[DFT (LDA)] Ta₂W₄CN₅ (P3m1) (remark: doubtful: it includes the strain energy of another functional's geometry): ΔEf = -0.9 eV atom⁻¹